Simulation summary

Compound  Space group  Case  Theory  Surface energy [J/m²]
SrGeSe3 (001)  C2/m, monoclinic  4.7 Å slab  DFT (PBEsol)  0.2